Simulation summary

| crystal | symmetry | system | functional | surface formation energy [J m⁻²] |
|---|---|---|---|---|
| Pb5S2Br6 | C2/m | (101) surface | r²SCAN+rVV10 | 0.28 |